formula  symmetry  functional  density [g/cm³]  energy above competing phases [meV/atom]  cohesive energy [eV/atom]
cesium metaarsenite  #57  r2SCAN  4.38  -6  3.93